With r2SCAN, we obtain for the (010) surface of Ca2CdS3 [Fdd2] an ionization potential of 5.8 eV. With r²SCAN+rVV10, we obtain for Al2CTe [I-42d] an energy of formation of -0.3 eV per atom. With r²SCAN+rVV10, we obtain for double perovskite Ca2AlNbO6 a density of 4.48 g/cm³, an energy above competing phases of -33 meV/atom and a cohesive energy of 6.54 eV/atom. Calculations on Hf3Ga3C5 [P63/mmc] with r2SCAN yield a volume of 12 Å³ per atom. Calculations on Bi8 Ca8 Se32 Sn1 Y7 [C2/m] with HSEsol yield an energy of formation of -1.4 eV per atom. Calculations on C3 Sc4 [I-43d] with r²SCAN, averaged at 300 K, over all directions yield a mean hole mass of 0.21 mₑ. Calculations on an Al2 Cu1 Ti1(100) slab [P4/mmm] with r2SCAN yield a surface energy of 2.0 J/m². Calculations on Al16 O40 Pt1 Ti7 [Fmm2] with r2SCAN yield a volume of 10 Å³ per atom. Calculations on a Ga5 N1 Sr6(10-14) slab [R-3c] with RPBE yield an adsorption energy of N by RPBE of -0.42 eV. Calculations on Hf5 N4 O1 Zr1 [Cm] with r2SCAN yield an energy of formation of -1.8 eV per atom. Calculations on a Cu8 Si1(301) slab [I4/mmm] with RPBE (remark: on (301), nearest to Cu, at a higher saddle than the lowest, with the bond at 1.27 Å) yield a transition-state energy for splitting O2 in RPBE of 0.13 eV. Calculations on Mg1 Pd14 Sb1 [P4/mmm] with r2SCAN yield a density of 11.11 g/cm³, an energy above competing phases of 13 meV/atom, a cohesive energy of 4.08 eV/atom and a states at Fermi level of 1.05 per eV per atom.